compound, space group, case, method, computed band gap [eV]
NaLiTa2O6, R3, -4.5% uniaxial strain along [11-20], GGA-PBEsol, 3.24
Hg4SSeTe2, P3m1, keeping the Cd4SSeTe2 lattice, DFT-LDA, 0.00